{"formula": "HfCl₄ adsorbed on the clean TiN(100) surface", "case": "undissociated, 0.86 molecules/nm²", "xc": "r2SCAN+rVV10", "net Bader charge of the adsorbate [e]": -0.60, "change in surface work function due to the adsorbate [eV]": 0.90}
{"formula": "gaseous MoCl4(OiPr)", "case": "name: tetrachloro(isopropoxo)molybdenum", "xc": "ωB97X-D3(BJ)", "Hirshfeld charge q(Mo) [e]": 0.71, "minimum Hirshfeld charge on a single Cl atom [e]": -0.23, "most positive Hirshfeld charge on a single Cl atom [e]": -0.17, "Hirshfeld charge on the isopropoxide ligand [e]": 0.08, "integrated spin density on the Mo atom (Hirshfeld partitioning)": 0.80, "lowest Hirshfeld atomic spin density among the Cl atoms": 0.04}
{"formula": "Si3Ge (P-4m2) with Te on 12.5% of the Ge sites (1.5×10²¹ cm⁻³)", "case": "ordered alloy, periodic array of neutral dopants, at the undoped r2SCAN lattice, no spin-orbit coupling", "xc": "TASK on r2SCAN geometries", "remark": "not checked against measurements", "E(lowest split CBM level, doped) − E_CBM(undoped) [eV]": -0.648, "unfolded spectral weight of the lowest component of the split conduction band minimum [%]": 79, "energy of the second-lowest split conduction-band-edge level in the doped crystal relative to the undoped edge [eV]": 0.278, "spectral weight of the second-lowest level of the split conduction band edge [%]": 17}
{"formula": "the gas-phase dissociative ionization e⁻ + WBr5 → WBr4⁺ + Br + 2 e⁻", "xc": "ωB97M-V//ωB97X-D3(BJ)", "remark": "not checked against measurements", "0 K thermochemical threshold energy [eV]": 9.81}
{"formula": "monoclinic hafnium dioxide", "sg": "P2₁/c", "case": "strontium on the hafnium site, net spin moment: 0 μB for charge 0, 1 μB for charge -1, metastable defect configuration for charge 0", "xc": "DFT-HSE06", "remark": "one charge is never the lowest (negative U)", "E(0/1−) - E_VBM [eV]": 1.17, "E_CBM - E(0/1−) [eV]": 4.55}
{"formula": "a Si dangling bond (backed by two Si and one O) near the interface of SiO2 on Si(001)", "case": "1.2 Å into the Si from interface 1, total charge 0, reaction: Si-H + H2O → Si-OH + H2", "xc": "r2SCAN+rVV10", "remark": "one path at one site in one model; the products have a lower arrangement; not checked against measurements", "Ea,rev [eV]": 1.11, "ΔE_rxn [eV]": 0.18}
{"formula": "gas-phase dissociative electron attachment e⁻ + B(SiMe3)Cl2 → BCl2⁻ + SiMe3", "xc": "r2SCAN-D4//ωB97X-D3(BJ)", "remark": "not checked against measurements", "0 K thermochemical threshold energy [eV]": 2.42}
{"formula": "(210)-cut slab of B1-MgO (Fm-3m) with 16 cationic layers and vacuum on both sides", "case": "double-sided adsorption, 2 H₂O per side per (2×1) cell of 39 Å²", "xc": "LDA on r2SCAN+rVV10 geometries", "remark": "not checked against measurements", "energy relative to the bulk rock salt (Fm-3m) phase and free H2O at 0 K [meV per cation]": 23.4}
{"formula": "amorphous In-Ga-Zn oxide (In:Ga:Zn = 1:1:2)", "case": "O atom (bonded to 2 In, 1 Ga and 1 Zn at 1.85 to 2.44 Å), defect-free, quenched sample 1", "xc": "DFT-r2SCAN", "remark": "such values missed their lab check; a learned potential made the glass", "oxygen-17 quadrupolar coupling C_Q [MHz]": -2.29, "asymmetry ηQ of the quadrupole coupling tensor": 0.64}
{"formula": "the reaction MoH2Cp2* + H* → MoH2(Cp)* + CpH* on Mo(321)", "xc": "optB88-vdW//rev-vdW-DF2", "remark": "this method puts whole depositions too far uphill", "reaction energy relative to isolated adsorbed species, without coadsorbate interactions [eV]": -0.46}
{"formula": "bare Ru(0001)", "case": "MoCl5 adsorbed on a full inhibitor layer of butylphosphonic acid (bound by BuPO3H2 → PC4H10O3* + ½ H2; 5.7 per nm²), less one molecule per cell,, 1.57 nm² cell, gas at 10 Pa", "xc": "transition-state theory on r2SCAN+rVV10", "remark": "not checked against measurements; each molecule is taken to wait as the bound ion; the adsorbed precursor is ionized, so this holds only at about one per cell; the reference layer relaxed to a lower form; with estimated vibrations", "log10 of the equilibrium fractional coverage by the intact molecule at 400 °C, ignoring reactions": 0.0}
{"formula": "slab model of the monoclinic ZrO₂ (011) surface (P21/c, free-standing, 5 cation layers)", "case": "unpassivated", "xc": "r2SCAN+rVV10", "remark": "not checked against measurements", "tensile (+) or compressive (−) surface stress along the cell's 5.13 Å axis [N/m]": -0.35, "transverse surface stress (90° to the 5.13 Å cell axis, tensile > 0) [N/m]": 3.72, "abs. shear surface stress (along the 5.13 Å cell axis) [N/m]": 0.05}
{"formula": "clean cobalt (0001) surface", "case": "reaction MoOF4 → MoF4* + O*, simulation cell cross-section 0.84 nm²", "xc": "optB88-vdW//r2SCAN+rVV10", "remark": "r2SCAN+rVV10 missed its lab check on barriers; a higher saddle may lie on the way; a lower path may exist; a structure isn't fully relaxed; the adsorbed molecule has a nearly broken bond", "activation barrier from the adsorbed state [eV]": 0.70}
{"formula": "WCl₆ adsorption on Si(100)-2×1 with a single H on each atom of every dimer", "case": "undissociated, 0.85 molecules/nm²", "xc": "rev-vdW-DF2//r2SCAN+rVV10", "remark": "not checked against measurements; the gap nearly closes, so it's sensitive to the cell and method", "adsorption energy, defined as E(adsorbate/surface) − E(surface) − E(free adsorbate) [eV]": -0.56}
{"formula": "gas-phase dissociative ionization e⁻ + SnCpCl3 → SnCpCl2⁺ + Cl + 2 e⁻", "xc": "PBE0-D3(BJ)//ωB97X-D3(BJ)", "remark": "not checked against measurements", "0 K thermochemical threshold energy [eV]": 10.89}
{"formula": "an isolated pair of neutral Fe and Ta atoms", "case": "lowest electronic state found, spin-unrestricted", "xc": "scalar-relativistic r2SCAN", "remark": "spin-contaminated, so the true ground state's may differ", "net number of unpaired spins at a separation of 1.8 Å": 1}